Within r²SCAN+rVV10 with HSE06 band edges, Pnma GdScO3(100) on I4/mmm BaO2(001) (remark: 4f levels left out) is found to have a barrier height for holes going from GdScO3 to BaO2 of -0.625 eV and a barrier height for electrons going from BaO2 to GdScO3 of 1.80 eV.

P4/mmm TiAlN2(110) [rock salt (100)] on P63mc BeO(10-10) was studied in r²SCAN+rVV10 (remark: this method failed a lab check: work of separation), where its work of separation equals 1.19 J/m^2.

Within r²SCAN, cobalt in aluminum at 450 K is found to have a grain boundary segregation free energy of -0.702 eV, an E_seg at the most stable site of -1.09 eV and an excess volume per solute atom of -11.0 Å3.

Within r²SCAN, beryllium in aluminum at 650 K is found to have a grain boundary segregation free energy of -0.357 eV, an E_seg at the most stable site of -0.645 eV and an excess volume per solute atom of -6.40 Å3.

KAs (010) on a HfSiO4 (100) substrate was studied in r²SCAN+rVV10 with HSE06 band edges, where its barrier height for holes going from KAs to HfSiO4 equals 5.03 eV and its barrier height for electrons going from HfSiO4 to KAs equals -0.915 eV.

R-3m Sb2Te2Se(0001) on Fm-3m BaF2(111) was studied in r²SCAN+rVV10 with HSE06 band edges, where its barrier height for holes going from Sb2Te2Se to BaF2 equals 4.12 eV and its barrier height for electrons going from BaF2 to Sb2Te2Se equals -4.51 eV.

HfC (100) on AgInO2 (01-12) was studied in r²SCAN+rVV10 with HSE06 band edges (remark: this method failed a lab check: a barrier's change between two metals on one substrate), where its n-SBH equals -0.0224 eV and its p-SBH equals 1.64 eV.

Within r²SCAN+rVV10, LiPd (10-10)/Cu (111) is found to have a work of separation of 3.12 J/m^2, a minimum interfacial distance of 2.40 angstrom and a contact potential across the interface of -0.329 eV.